Computed values

* a-InGaZnO₄ model prepared by cooling at 270 K/ps, In atom (neighbours O at 2.07, 2.16, 2.18, 2.33 and 2.34 Å; H at 1.88 Å; nearest metal Ga at 2.96 Å; 1.88 Å from the defect) at an O vacancy holding one H (charge 0; as H on metal; the missing O was bonded to 2 In and 1 Ga; nearest metals In at 2.0 Å, In at 2.1 Å, Ga at 2.2 Å, Ga at 3.4 Å and In at 3.5 Å): LAK on r2SCAN geometries (remark: not checked against measurements; a learned potential made the glass; the structure isn't a minimum in HSE06; the isotropic part lacks core polarization; this form is never the stable one in HSE06) isotropic ¹¹⁵In hyperfine coupling 754 MHz, principal ¹¹⁵In hyperfine value (smallest in size) 713 MHz, principal ¹¹⁵In hyperfine value (middle in size) 714 MHz, principal ¹¹⁵In hyperfine value (largest in size) 835 MHz